First-principles data

a-In–Ga–Zn–O with cation ratio In:Ga:Zn = 1:4:1, Ga atom (bonded to 4 O; 3.79 Å from the defect) at an O vacancy (charge +2; the missing O was bonded to 3 Ga; nearest metals Ga at 2.4 Å, Ga at 2.8 Å, Ga at 2.9 Å, Ga at 3.2 Å and Ga at 3.3 Å) | r2SCAN meta-GGA (remark: not checked against measurements; a learned potential made the glass; includes a lasting rearrangement of the glass; without the cell's charged background, about 0.2 eV higher per unit of positive charge; with the core hole its sign may differ) | initial-state contribution to the Ga 1s binding energy shift from the average over Ga atoms in the defect-free film: -0.40 eV | Ga 1s binding energy shift in the initial-state approximation, relative to the same atom without the defect: -0.26 eV
amorphous indium gallium oxide with an atomic In:Ga ratio of 1:5, Ga atom (neighbours O at 1.86, 1.91, 1.93 and 1.98 Å; H at 1.80 Å; nearest metal Ga at 2.74 Å; 1.8 Å from the defect) at an O vacancy holding two H (charge +2; as one H on metal and a hydroxyl; the missing O was bonded to 1 In and 2 Ga; nearest metals Ga at 1.8 Å, Ga at 1.9 Å, In at 2.3 Å, Ga at 3.1 Å and Ga at 3.3 Å) | r2SCAN meta-GGA (remark: not checked against measurements; a learned potential made the glass; without the cell's charged background, about 0.2 eV higher per unit of positive charge; with the core hole its sign may differ) | initial-state contribution to the Ga 1s binding energy shift from the average over Ga atoms in the defect-free film: 0.54 eV | Ga 1s binding energy shift in the initial-state approximation, relative to the same atom without the defect: 0.43 eV
amorphous Ga-Zn oxide (Ga:Zn = 1:2), Ga atom (bonded to 4 O; 3.76 Å from the defect) at interstitial H (charge -1; as a hydroxyl; nearest metals Zn at 2.4 Å, Zn at 2.4 Å, Zn at 2.7 Å, Zn at 2.9 Å and Ga at 3.3 Å) | r2SCAN meta-GGA (remark: not checked against measurements; a learned potential made the glass; metals trap two of the electrons, and in HSE06 such forms are almost never as stable as charge +1; includes a lasting rearrangement of the glass; without the cell's charged background, about 0.2 eV higher per unit of positive charge; with the core hole its sign may differ) | initial-state contribution to the Ga 1s binding energy shift from the average over Ga atoms in the defect-free film: 0.21 eV | Ga 1s binding energy shift in the initial-state approximation, relative to the same atom without the defect: 0.22 eV
amorphous gallium zinc oxide with an atomic Ga:Zn ratio of 2:1, Ga atom (bonded to 4 O; 3.34 Å from the defect) at an O vacancy holding one H (charge -1; as H on metal; the missing O was bonded to 2 Ga and 2 Zn; nearest metals Ga at 1.8 Å, Zn at 2.1 Å, Zn at 2.1 Å, Ga at 2.4 Å and Ga at 3.3 Å) | r2SCAN meta-GGA (remark: not checked against measurements; a learned potential made the glass; metals trap two of the electrons; includes a lasting rearrangement of the glass; without the cell's charged background, about 0.2 eV higher per unit of positive charge; with the core hole its sign may differ) | initial-state contribution to the Ga 1s binding energy shift from the average over Ga atoms in the defect-free film: -0.25 eV | Ga 1s binding energy shift in the initial-state approximation, relative to the same atom without the defect: -0.20 eV